First-principles data

Compound	Symmetry	System	Method	Remark	Result
amorphous oxide with a metal composition of In:Ga:Zn = 2:2:1	-	O atom (bonded to 1 In, 1 Ga and 1 Zn; 3.68 Å from the defect) at interstitial H (charge +1; as a hydroxyl; nearest metals In at 2.6 Å, In at 2.8 Å, In at 2.9 Å, In at 3.0 Å and Ga at 3.1 Å)	DFT-r2SCAN	not checked against measurements; a learned potential made the glass; without the cell's charged background, about 0.2 eV higher per unit of positive charge; with the core hole its sign may differ	O 1s XPS binding energy shift (initial-state approximation) referenced to the mean of all O sites in the defect-free film 0.60 eV; change in the atom's initial-state O 1s binding energy on introducing the defect 0.43 eV
C6H6/Ir(111)	-	-	rev-vdW-DF2	-	closest C(ads)–Ir(surf) contact 2.18 Å; longest carbon-carbon bond length in the adsorbate 1.48 Å
bare W(110)	-	ZrCl4 adsorbed on a full inhibitor layer of butanethiol (bound by BuSH → C4H9* + S* + ½ H2; 2.7 per nm²), 1.48 nm² cell	r2SCAN+rVV10	not checked against measurements	energy change on adsorption of the intact molecule (negative if bound) -0.93 eV
wurtzite AlN co-doped with Sr (4.17% of cation sites) and Hf (4.17% of cation sites)	-	cell and ions relaxed to zero stress, single Al44Sr2Hf2N48 SQS cell	r2SCAN+rVV10	-	average Born effective charge of Al perpendicular to the c axis 2.56 e; mean Z*33 of Al (3 ∥ c) 2.71 e; average Born effective charge of Sr perpendicular to the c axis 2.33 e; mean Z*33 of Sr (3 ∥ c) 2.31 e; average Born effective charge of Hf perpendicular to the c axis 3.52 e; mean Z*33 of Hf (3 ∥ c) 4.04 e
gas-phase ion-pair formation e⁻ + CuEt → Cu⁻ + C2H5⁺ + e⁻	-	-	B2GP-PLYP-D3(BJ)//ωB97X-D3(BJ)	not checked against measurements	thermochemical threshold Eth(0 K) 9.21 eV
gaseous OCH2CF3	-	name: 2,2,2-trifluoroethoxyl radical	ωB97X-D3(BJ)	-	stockholder (Hirshfeld) charge on O -0.10 e; Hirshfeld group charge of CH2 0.15 e; Hirshfeld charge of the C atom with no attached H 0.20 e; Hirshfeld atomic charge of each F -0.09 e; O Hirshfeld spin population 0.84; Hirshfeld spin on the CH2 unit 0.16
monolayer MoS2 with 5.7 O per nm² adsorbed	-	reaction O(g) → O(surface), 1.40 nm² surface cell	HSE06//r2SCAN+rVV10	not checked against measurements; a rebuilt layer, which a real surface needn't reach	mean energy change of the reaction on going from zero to this coverage -3.47 eV
triclinic Ge4Se3S	P-1	Cl interstitial, alloy with an ordered atomic arrangement	DFT-HSE06	a lower state may be missing; this method missed its lab check	most positive thermodynamically stable charge state 1 e; lowest stable net charge -1 e